Crystal & Symmetry & Functional & ⟨d⟩ from the Ge site to its 4 NNs [angstrom] \\
\hline
monoclinic Ge2Zn3O5 & Cm & HSE06 & 2.228 \\
monoclinic PbAg2GeS2Se2 & C2 & PBEsol & 2.306 \\
monoclinic Cu2GeO2 & C2/c & r2SCAN & 2.082 \\
GeHfO3 & P21/m & r2SCAN & 2.091 \\